{"formula": "tetragonal TiAg₃Zn₁₂", "sg": "P4/mmm", "case": "Au atom occupying an Ag lattice site (site 1 of 2), 1 in 6", "xc": "vdW-DF2", "electronic DOS in a window of about ±0.4 eV centered on the Fermi energy [states/eV per atom]": 0.298}
{"formula": "cubic RhAuCu₄", "sg": "F4̄3m", "case": "neutral Cu antisite on the Rh site, 24-atom cell", "xc": "GGA-PBEsol", "electronic DOS in a window of about ±0.4 eV centered on the Fermi energy [states/eV per atom]": 0.467}
{"formula": "Nb3S4", "sg": "P63/m", "case": "Cu substituting for Nb, 1 in 12", "xc": "HSE", "electronic DOS in a window of about ±0.4 eV centered on the Fermi energy [states/eV per atom]": 0.255}
{"formula": "TiNiAl5", "sg": "R3m", "case": "Zr substituting for Ti, 1 in 4", "xc": "GGA-PBEsol", "electronic DOS in a window of about ±0.4 eV centered on the Fermi energy [states/eV per atom]": 0.527}
{"formula": "rhombohedral Ca₃Cu₄", "sg": "R3̄", "case": "neutral interstitial Ca, 28-atom cell", "xc": "GGA-PBEsol", "remark": "doubtful: the cell, or its vacuum, may be too small for this result", "electronic DOS in a window of about ±0.4 eV centered on the Fermi energy [states/eV per atom]": 0.524}
{"formula": "LaMn7O12", "sg": "Im-3", "case": "Ge substituting for Mn (4-fold site), 1 in 14", "xc": "HSE", "electronic DOS in a window of about ±0.4 eV centered on the Fermi energy [states/eV per atom]": 0.095, "DOS spin polarization near E_F [%]": 100, "net μ_spin per cell [μB]": 53, "highest spin magnetic moment among all atomic sites [μB]": 3.747}
{"formula": "monoclinic Sn₇Ge₃Si₄", "sg": "Cm", "case": "Bi atom occupying a Sn lattice site (site 3 of 7), 1 in 21", "xc": "r²SCAN", "electronic DOS in a window of about ±0.4 eV centered on the Fermi energy [states/eV per atom]": 0.203}
{"formula": "triclinic Ta₂W₂S₇Te", "sg": "P1", "xc": "LDA", "electronic DOS in a window of about ±0.4 eV centered on the Fermi energy [states/eV per atom]": 0.468}
{"formula": "Fr2AgTlI6", "sg": "Fm-3m", "case": "Sn substituting for Tl, 1 in 4", "xc": "r²SCAN", "remark": "doubtful", "electronic DOS in a window of about ±0.4 eV centered on the Fermi energy [states/eV per atom]": 0.288}
{"formula": "cubic Co₃Ga", "sg": "Pm3̄m", "xc": "rVV10+SOC", "electronic DOS in a window of about ±0.4 eV centered on the Fermi energy [states/eV per atom]": 1.506, "highest spin magnetic moment among all atomic sites [μB]": 1.329, "magnitude of the largest atomic orbital magnetic moment [μB]": 0.098}
{"formula": "rhombohedral Ta₂Nb₄MoC₇", "sg": "R3̄m", "case": "B atom occupying a C lattice site (site 2 of 4), 14.3% B", "xc": "HSE", "electronic DOS in a window of about ±0.4 eV centered on the Fermi energy [states/eV per atom]": 0.313}
{"formula": "Y2AuZn5", "sg": "P21/m", "case": "Al substituting for Zn (6-fold site), 1 in 20", "xc": "HSE", "electronic DOS in a window of about ±0.4 eV centered on the Fermi energy [states/eV per atom]": 0.449}